First-principles data

r²SCAN run on tetragonal W4SiB [P4/mcc] finished: absorption cross section per unit volume of a small sphere in water from 400 to 700 nm = 12 μm²/μm³, absorption cross section per unit volume of a small sphere in water from 700 to 1350 nm = 5.5 μm²/μm³
r2SCAN+rVV10 run on monoclinic TaSbS4 [P2/m] finished: absorption cross section per unit volume of a small sphere in water from 400 to 700 nm = 15 μm²/μm³, absorption cross section per unit volume of a small sphere in water from 700 to 1350 nm = 2.7 μm²/μm³
r²SCAN run on tetragonal YCu8Al4 [I4/mmm] finished: absorption cross section per unit volume of a small sphere in water from 400 to 700 nm = 19 μm²/μm³, absorption cross section per unit volume of a small sphere in water from 700 to 1350 nm = 3.7 μm²/μm³
r²SCAN run on CuAgIn [Ima2] finished: absorption cross section per unit volume of a small sphere in water from 400 to 700 nm = 11 μm²/μm³, absorption cross section per unit volume of a small sphere in water from 700 to 1350 nm = 2.6 μm²/μm³
r²SCAN run on orthorhombic BaNiIn4 [Pmma] finished: absorption cross section per unit volume of a small sphere in water from 400 to 700 nm = 14 μm²/μm³, absorption cross section per unit volume of a small sphere in water from 700 to 1350 nm = 4.2 μm²/μm³
r²SCAN run on tetragonal BaPt2Au4 [I4/mmm] finished: absorption cross section per unit volume of a small sphere in water from 400 to 700 nm = 18 μm²/μm³, absorption cross section per unit volume of a small sphere in water from 700 to 1350 nm = 5.1 μm²/μm³
r2SCAN+rVV10 run on tetragonal Ag2AuGeSe4 [I-4] finished: absorption cross section per unit volume of a small sphere in water from 400 to 700 nm = 10 μm²/μm³, absorption cross section per unit volume of a small sphere in water from 700 to 1350 nm = 12 μm²/μm³
r2SCAN+rVV10 run on monoclinic Ti2SbSe6 [C2/m] finished: absorption cross section per unit volume of a small sphere in water from 400 to 700 nm = 11 μm²/μm³, absorption cross section per unit volume of a small sphere in water from 700 to 1350 nm = 6.7 μm²/μm³